DFT results

[N12-SX] trigonal SnTeSe (P-3m1, no. 164), superlattice, 2/2 stacking: computed bandgap energy = 0.00 eV
[DFT (PBEsol)] CrFeSi2 (Fm-3m): computed bandgap energy = 0.00 eV